DFT results

bare rutile SnO2(110), etch step NF3(g) → 2 F (each on 1 Sn) + NF (on 1 O) (NF3 breaking its N-F bond), 1.29 nm² cell by r²SCAN+rVV10 (remark: sensitive to the slab's thickness) -> fluorine–nitrogen separation in the transition state for the bond that breaks 1.69 Å
adsorbate-free NiO(100), etch step NF3(g) → F (on 1 Ni) + NF2 (on 1 Ni) (NF3 breaking its N-F bond), 1.38 nm² cell by r²SCAN+rVV10 (remark: no Hubbard U) -> fluorine-nitrogen distance in the transition-state geometry, for the bond that breaks 1.66 Å, lower limit of the imaginary vibrational frequency at the transition state 599 cm^-1